Simulation summary

Calculations on C on O's site with added H near the interface of amorphous HfO2 on amorphous In3GaZn2O8 (0.5 Å into the amorphous In3GaZn2O8 from interface 1) with DFT-HSE06 (remark: one site in one model; one charge is only metastable; the glass itself may hold the carrier; the passivant doesn't stay bonded at the defect; includes a wider rearrangement of the stack; this method missed its lab check) yield a (+5/+4) charge transition level above the a-In<sub>3</sub>GaZn<sub>2</sub>O<sub>8</sub> VBM of 2.66 eV and a (+3/-1) charge transition level above the a-In<sub>3</sub>GaZn<sub>2</sub>O<sub>8</sub> VBM of 2.46 eV.